compound & symmetry & case & functional & remark & result \\
\hline
monoclinic HfO$_2$ & P2$_1$/c & pair made of Mg on the Hf site and Si on the Hf site, charge -2, C1 symmetry, atom: the defect's Si, with 4 O as neighbours & r²SCAN & - & ω$_E$ (stiffest axis, all other atoms clamped) 648 cm-1; single-atom vibrational frequency along the axis of intermediate stiffness with all other atoms frozen 620 cm-1; Einstein wavenumber along the softest principal axis (all other atoms fixed) 519 cm-1 \\
V_O containing one H in amorphous In_2Ga_1Zn_2O_x & - & - & DD-PBE0 & a learned potential made the glass; not checked against measurements; leaves out levels buried in the valence band; some of its traps are shallow in r2SCAN, and may ionise in a larger cell & σ(occupied KS defect level) over sites, q = -1 0.32 eV \\
WSi$_2$ (C11b), (311) twin boundary & - & - & RPBE & not checked against measurements & work of separation into two free surfaces 2.84 J m-2 \\
the reaction CHCCHCHCHCHO* → CHCCHCCHCHO* + H* on Ru(0001) & - & - & optB88-vdW//rev-vdW-DF2 & not checked against measurements & Δ$_r$E for separately adsorbed species -0.24 eV \\